Calculated properties

crystal, space group, system, theory, result
Tm₂SrO₄, Pnma, -, r2SCAN+rVV10, bulk modulus 138 GPa
Pt₃PdLaB, P6/mmm, -, r2SCAN, net magnetic moment 0.00 μB/atom
Nb₃Si, I-4, (001) surface, r2SCAN, work function 4.26 eV
Y5Ni2, C2/c, -, PBEsol, shear modulus 19 GPa; Young's modulus 52 GPa